EuNi9In2 (P4/mbm): calculated and measured properties

### Lattice constant a
| source | value | notes |
|---|---|---|
| PBE+U | 8.278 Å | calculated |
| lab | 8.246 Å | YNi9In2 type |

### Lattice constant c
| source | value | notes |
|---|---|---|
| PBE+U | 4.897 Å | calculated |
| lab | 4.84 Å | YNi9In2 type |